Simulation summary

compound & symmetry & system & method & remark & result \\
\hline
copper (Cu) & Fm-3m & Si adatom on the (111) surface, unreconstructed, with the A step (close-packed, with a square microfacet), on the vicinal (557) surface with terraces 12.4 Å wide, one Si per 7.6 Å of step, with Si at the step, bonded to 1 Cu of the step's foot, 1 Cu of the step's edge and 2 Cu of the terrace & PBEsol & not checked against measurements; on a coarse k-mesh; may be a saddle & energy above its best site at the step 0.48 eV \\
aqueous Si-O scission with F⁻ as the etching species (SiH(GeH$_{3}$)$_{2}$-OH cluster for SiGe) & - & 3 further explicit waters, etchant at 1 mol/L, associative path & ωB97M-V/SMD//B3LYP-D4 & this method missed its lab check; in ωB97M-V/SMD it lies below a neighboring minimum, so is no barrier from that side & Gibbs energy of the second transition state relative to the separated reactants (Si-O breaks and 2 H transfers, 25 °C) 86.0 kJ/mol \\
solid In3(C2H6Sb)3(Me)6 (C2H6Sb has SMILES [CH3][Sb-][CH3]) & - & molecular crystal, space group P21/c, 4 formula units per primitive cell & r²SCAN-D4//rev-vdW-DF2 & the same calculation in rev-vdW-DF2 missed its lab check on differences between like compounds; melting and decomposition are ignored; this method overstates metal-organics' vapor pressures, on average over tenfold; a very soft mode may overstate the entropy and pressure & log10 of the vapor pressure in Pa (25 °C) -1.8; log10 of the vapor pressure in Pa (50 °C) 0.1 \\
a-Ga-Zn-O (Ga:Zn = 1:2) containing an O_i defect & - & at a site where it rests at charge 0 as a peroxide ion, with O bonded to Zn at 1.97 Å, Zn at 2.04 Å, Zn at 2.20 Å, and O bonded to Zn at 2.01 Å, Ga at 2.20 Å, Zn at 2.50 Å & HSE06 (relaxed in HSE06) & a learned potential made the glass; not checked against measurements, and a related check on crystals missed; one site in one model & effective correlation energy U -0.94 eV \\
W2C & P-31m & O migration by the interstitial mechanism & r²SCAN+rVV10 on rescaled r²SCAN geometries & not checked against measurements & migration barrier for diffusion in three dimensions (without zero-point energy) 2.04 eV; migration barrier for diffusion in three dimensions (with zero-point energy from r2SCAN) 2.02 eV \\
GaF$_{3}$(01-12) (5-fold-coordinated site) & - & ligand transfer F* + AlCl(CH3)2 → Cl* + AlF(CH3)2, which hands Cl to a top Ga atom (originally bonded to 5 F), 2.01 nm² cell & ωB97M-V//r²SCAN+rVV10 & not checked against measurements; the ligand ends on another atom & reaction energy (from the most strongly bound state found to the separated products) 2.57 eV \\
gaseous BCl2(OMe) & - & name: dichloro(methoxy)borane & G0W0@ωB97X-D3(BJ)//ωB97X-D3(BJ) & - & binding energy of occupied level 7 (counted from the highest, with levels of like energy grouped) 14.5 eV; binding energy of occupied level 8 (counted from the highest, with levels of like energy grouped) 16.3 eV; binding energy of occupied level 9 (counted from the highest, with levels of like energy grouped) 16.7 eV; binding energy of occupied level 10 (counted from the highest, with levels of like energy grouped) 16.8 eV; binding energy of occupied level 11 (counted from the highest, with levels of like energy grouped) 18.5 eV \\
cubic yttria & - & Fe$_\text{Y}$, charge +2, spin 3/2, on the Y site with 6 O at a mean 2.28 Å, about S6 symmetry, nucleus: Fe with 6 O at 1.94 Å, part of the defect and with the most spin & r²SCAN on HSE06 geometries & transition-metal guests' couplings missed their lab check; the orbital term is left out, and may be large & isotropic ⁵⁷Fe hyperfine coupling a -12.2 MHz; axial ⁵⁷Fe hyperfine coupling b (A∥ = a + 2b) 0.43 MHz \\
amorphous InGaZnO$_{4}$ quenched at 3 K/ps & - & O atom (neighbours In at 2.08 Å (which has 5 O), In at 2.10 Å (4 O), In at 2.17 Å (6 O); 2.85 Å from the defect) at an O vacancy (charge 0; the missing O was bonded to 1 In, 1 Ga and 2 Zn; nearest metals Ga at 1.7 Å, Zn at 1.7 Å, In at 2.6 Å, Zn at 2.8 Å and Ga at 3.7 Å) & LAK with a full core hole on r²SCAN geometries & such values missed their lab check; a learned potential made the glass & shift of the onset of the O K-edge absorption (relative to the same atom without the defect) -1.11 eV; shift of the centroid of the O K-edge absorption (relative to the same atom without the defect) 0.04 eV \\
hexagonal La$_{2}$O$_{3}$(0001), initially bare, with 5.8 O per nm² each replaced by 2 Br & - & 1.20 nm² cell & r²SCAN+rVV10 & a rebuilt layer, which a real surface needn't reach; from a provisional projection & mean ICOHP of the intact back bonds to O before the modification (surface La bonded to 1 Br of the added atoms) -3.25 eV; mean ICOHP of the intact back bonds to O after the modification (surface La bonded to 1 Br of the added atoms) -3.05 eV \\
zinc-blende cadmium telluride & - & Sb$_\text{Cd}$, net spin 1 μB at charge +2 and 0 μB at charge +1 & HSE06 & such values missed their lab check & emission width at 0 K (electron capture at charge +2) 0.14 eV \\
wurtzite aluminum nitride & P6$_{3}$mc & Hf$_\text{Al}$-Hf$_\text{Al}$ complex, in its lowest form at each charge & r2SCAN & the spin is unsure; not checked against measurements & relaxation volume (charge 0) 17.7 Å³; slope of the formation energy with tensile biaxial strain in the (001) plane (charge 0) -460 meV/%; slope of the formation energy with tensile strain under uniaxial stress along [100] (charge 0, minimum over orientations) -188 meV/%; slope of the formation energy with tensile strain under uniaxial stress along [100] (charge 0, maximum over orientations) -115 meV/% \\
amorphous In-Ga-Zn oxide (In:Ga:Zn = 2:1:3) & - & O atom (bonded to 1 In, 1 Ga and 2 Zn; 2.62 Å from the defect) at interstitial H (charge -1; as H on metal; nearest metals Zn at 1.6 Å, Zn at 1.7 Å, Zn at 2.8 Å, Zn at 2.8 Å and Ga at 3.0 Å) & r2SCAN & not checked against measurements; a learned potential made the glass; usually not the lowest form at this charge; without the cell's charged background, about 0.2 eV higher per unit of positive charge; with the core hole its sign may differ & initial-state O 1s binding-energy shift (relative to its element's mean in the defect-free film) 0.04 eV; initial-state O 1s binding-energy shift (relative to the same atom without the defect) -0.28 eV \\
gaseous AsH(SiH3) & - & name: hydrido(silyl)arsenic & binary-encounter-Bethe (BEB) theory on G0W0 levels//ωB97X-D3(BJ) & not checked against measurements & total electron-impact ionization cross section at 10 eV 0.118 Å²; total electron-impact ionization cross section at 12 eV 0.764 Å²; total electron-impact ionization cross section at 15 eV 2.41 Å²; total electron-impact ionization cross section at 20 eV 4.90 Å²; total electron-impact ionization cross section at 30 eV 7.97 Å²; total electron-impact ionization cross section at 50 eV 9.56 Å² \\
a Ge dangling bond (backed by two Si and one Ge) with N in place of the Ge near the interface of SiO2 on relaxed Si0.5Ge0.5(001) & - & 0.9 Å into the Si0.5Ge0.5 from interface 1 & r2SCAN & one site in one model; shallow levels aren't counted & stable charge across the gap of Si0.5Ge0.5 0.00 e \\
a-In-Ga-O (In:Ga = 1:1) containing an O_i defect & - & charge -2, as an oxide ion, with O bonded to Ga at 1.85 Å, Ga at 1.93 Å, In at 2.20 Å, In at 2.64 Å & r2SCAN & a learned potential made the glass & highest harmonic wavenumber of the defect's atoms, with the host held 652 cm-1; Bader charge of that O -1.34 e \\
surface reaction between Zn(C$_{2}$H$_{5}$)* and WOF$_{4}$* giving Zn(C$_{2}$H$_{5}$)F* and WOF$_{3}$* on tungsten (110) & - & - & harmonic transition-state theory on r²SCAN+rVV10//rev-vdW-DF2 & the same calculation in rev-vdW-DF2 missed its lab check on barriers; a lower path, on which other bonds change too, may exist; only an estimate, as no saddle converged & log10 of the forward rate constant in s⁻¹ (200 °C, per site at unit coverages) 0.9; log10 of the forward rate constant in s⁻¹ (300 °C, per site at unit coverages) 3.0; log10 of the forward rate constant in s⁻¹ (400 °C, per site at unit coverages) 4.5 \\
bixbyite indium(III) oxide & Ia-3 & Ba$_\text{In}$, S6-symmetric In site, charge -1 & HSE06 (partly with r²SCAN force constants) + T-matrix & not checked against measurements; the defect's scattering is probably a little low; a charged defect's resonance can depend on the cell's size; rough, as an atom is too loosely held to be harmonic & lowest resonant phonon-scattering frequency (sharp or broad, from the scattering phase shifts) 0.96 THz \\
Σ3 (111)[1-10] symmetric tilt CSL boundary in CsCl-type RuAl with Al substituted by Ge & - & one solute atom per 0.62 nm² & RPBE & not checked against measurements & segregation energy from a substitutional site in bulk RuAl (negative if bound) (most stable site) -0.02 eV \\
fluorinated α-Al2O3(0001), with 10.2 F per nm² & - & ligand transfer F* + SiHCl(CH3)2 → Cl* + SiHF(CH3)2, which hands Cl to a top Al atom (originally bonded to 2 O and 2 F), 1.37 nm² cell & HSE06-D3(BJ)//r²SCAN+rVV10 & r2SCAN+rVV10 missed its lab check on barriers; a more strongly bound state lies off this path; the starting site has a lower form & overall barrier (largest rise from any state to a later one, desorption included) 0.66 eV \\
amorphous InGaZnO_x (In/Ga/Zn molar ratio 10/1/1) & - & In atom (bonded to 6 O; 3.64 Å from the defect) at interstitial H (charge +1; as a hydroxyl; nearest metals Zn at 2.5 Å, In at 2.8 Å, In at 2.9 Å, In at 2.9 Å and In at 3.0 Å) & r2SCAN & not checked against measurements; a learned potential made the glass; without the cell's charged background, about 0.2 eV higher per unit of positive charge; with the core hole its sign may differ & initial-state In 1s binding-energy shift (relative to its element's mean in the defect-free film) -0.01 eV; initial-state In 1s binding-energy shift (relative to the same atom without the defect) 0.21 eV \\
α-cristobalite SiO$_{2}$(101) surface with 4.9 single silanol groups per nm² & - & surface O atom (bonded to H and Si, and to Co of the adsorbate; donating an H bond to O; 0.3 Å below the adsorbate-free surface's top heavy atom) beside the adsorbed product of the step Co(CO)3(NO) → Co(CO)2(NO)* + CO, coverage 0.61 per nm² & PBEsol ΔSCF on r²SCAN+rVV10 geometries & its lab check passed, but had no case like this; the product may have lower forms & core-level O 1s binding energy (from the vacuum level of the adsorbate-free surface, calibrated to one measured line) 539.03 eV; core-level O 1s binding-energy shift (relative to the substrate's own line) 1.09 eV \\
oxygen adatom on the Ir(111) surface precovered with 1.9 hfac per nm² & - & 1.61 nm² cell, hfac: hexafluoroacetylacetonate & rev-vdW-DF2 & - & net Bader charge on the adsorbate -0.75 e; work function change on adsorption 0.04 eV; highest harmonic wavenumber of the adsorbate 495 cm-1 \\
amorphous In-Ga oxide (In:Ga = 2:1) & - & O atom (bonded to 1 In and 3 Ga; to 1 In and 2 Ga without the defect; 1.59 Å from the defect) at an O vacancy (charge +2; the missing O was bonded to 2 In and 2 Ga; nearest metals In at 1.8 Å, Ga at 2.1 Å, In at 2.2 Å, Ga at 2.6 Å and Ga at 3.4 Å) & r2SCAN & such values missed their lab check; a learned potential made the glass; includes a lasting rearrangement of the glass; the sign means little, as η is near 1 & quadrupole coupling C_Q of ¹⁷O 3.90 MHz; field-gradient asymmetry η 0.93 \\
Si–Si bond scission by OH⁻ in water for the silicon model cluster SiH$_{2}$(SiH$_{3}$)–SiH$_{3}$ & - & 6 further explicit waters, etchant at 1 mol/L, associative path & LC-ωPBE-D3(BJ)/SMD//B3LYP-D4 & this method missed its lab check & Gibbs energy of the product complex relative to the separated reactants (25 °C) -60.1 kJ/mol \\
the aqueous cleavage of the Sc-O bond of Sc(OH)F(H2O)-OSc(OH)2(H2O) (a cluster model of Sc2O3) by H3PO4 & - & 3 further explicit waters, etchant at 1 mol/L, a path on which the metal first binds the new group & r²SCAN-D4/SMD//B3LYP-D4 & this method missed its lab check; the change with temperature is unreliable; the metal has fewer neighbors than in many solids, so may react far more easily than its film; the metal may hold too few waters; ωB97M-V's barriers on metals are below measured ones; forms with a further bridge, which can be much lower, were left out & log10 of the Eyring rate per bond in s⁻¹ (80 °C, 1 mol/L of etchant) 6.2; log10 of the Eyring rate per bond in s⁻¹ (160 °C, 1 mol/L of etchant) 7.3 \\
Sn3 cluster adsorbed on clean TiC(100) & - & lowest heaped or upright form & r²SCAN+rVV10 & - & shortest Sn-Sn distance within the cluster 2.76 Å; shortest distance to a surface C atom 2.16 Å; net Bader charge on the cluster 0.51 e; net Hirshfeld spin moment on the cluster 0.0 μB; adhesion energy against the free cluster frozen in this shape (positive if bound) 3.67 eV \\
AlH$_{3}$(N(CH$_{3}$)$_{3}$) adsorbate on Mo(110) predosed with 14.3 Al per square nanometre & - & 1.12 nm² cell & optB88-vdW//rev-vdW-DF2 & the same calculation in rev-vdW-DF2 missed its lab check on clean surfaces & adsorption energy (negative if bound) -1.64 eV \\
amorphous InGaZnO_x (In/Ga/Zn molar ratio 1/3/2) & - & Zn atom (bonded to 4 O; 3.82 Å from the defect) at interstitial H (charge -1; as a hydroxyl; nearest metals Ga at 2.3 Å, Zn at 2.5 Å, Zn at 3.0 Å, In at 3.2 Å and Zn at 3.4 Å) & r2SCAN & such values missed their lab check; a learned potential made the glass; metals trap two of the electrons, and in HSE06 such forms are almost never as stable as charge +1 & quadrupole coupling C_Q of ⁶⁷Zn -17.2 MHz; field-gradient asymmetry η 0.62 \\
Si$_{2}$Cl$_{6}$ adsorbed on fluorinated rutile SnO$_{2}$(110) with 4.7 terminal and 4.7 bridging F per nm² & - & coverage 0.78 per nm², intact & r²SCAN+rVV10 & at best metastable, as a reacted form is lower in r2SCAN+rVV10 & deformation energy of the surface 0.01 eV; deformation energy of the adsorbate 0.11 eV; interaction energy of the deformed adsorbate and surface -0.76 eV; nonlocal dispersion term of the adsorption energy -0.50 eV \\
tetragonal PbTiO3 & P4mm & Ru on Pb's site & HSE06 & - & zero phonon line (hole capture at charge 0) 1.57 eV; relaxation energy (hole capture at charge 0) 1.01 eV; mean phonon energy (hole capture at charge 0) 69 meV; lower bound on the Huang Rhys factor (hole capture at charge 0) 14.7; classical barrier to nonradiative capture (hole capture at charge 0) 0.08 eV \\
Nb at the Cu(111)/bcc Ta(110) coincidence interface & - & substituting on the most open Cu site, one solute atom per 0.78 nm², matched at 14:10 surface cells, rotated by 10.2°, Ta strained by 3.1% and -2.7% & r2SCAN & not checked against measurements; an idealized interface, with no sites tried inside the Ta & segregation energy from a substitutional site in bulk Cu (negative if bound) -0.78 eV \\